First-principles data

When KCaInCl₄ (I4mm, No. 107) is calculated with r2SCAN+rVV10, the E_above_hull is 81 meV per atom, the cohesive energy is 3.67 eV/atom and the ρ_calc is 2.56 g cm⁻³. When Mg₂InTaN₄ (I4̄2m, No. 121) is calculated with r²SCAN, the E_above_hull is 66 meV per atom, the cohesive energy is 5.07 eV/atom, the ρ_calc is 6.06 g cm⁻³ and the SOC-corrected formation energy is -0.950 eV/atom. When U₃O₆S₂ (Amm2, No. 38) is calculated with r2SCAN+U, the occupation n_3p per S atom is 4.3 and the DOS-weighted average of E − E_VBM over occupied S 3p states is -1.78 eV. We ran r2SCAN+rVV10 on C₆H₁₂CuN₂O₈ (Fdd2, No. 43) and found that its absolute difference between majority- and minority-spin VBM energies is 0.22 eV and its opposite-spin conduction band edge above the CBM is 2.39 eV.